Q: What does DFT-r2SCAN give for a BaCaZnAs2(110) slab [Cmc2_1, #36] (16.7 Å thick layer)?
A: The conduction band minimum below the vacuum level is 1.8 eV.